compound	system	functional	remark	Mo 3d5/2 binding energy (referenced to the Fermi level, calibrated to one measured line) [eV]	Mo 3d5/2 core-level shift with respect to the substrate line [eV]
O(2×1)/Mo(110) with threefold-hollow adsorption at θ_O = 0.5	surface Mo atom (bonded to O, H and 10 Mo; 1.2 Å below the adsorbate-free surface's top heavy atom; one of 2 alike) beside reacted SiH3(NMe2) (split into C2H8NSi (on Mo and O) and H (on Mo)), adsorption density 0.89 nm⁻²	PBEsol ΔSCF on r2SCAN+rVV10 geometries	its lab check passed, but had no case like this; other products may be lower	227.98	0.08